First-principles data

formula & space group & functional & theoretical bandgap [eV] \\
\hline
Bi₈TeSe₅ & P2/m, no. 10 & HSE06 hybrid DFT & 0.26 \\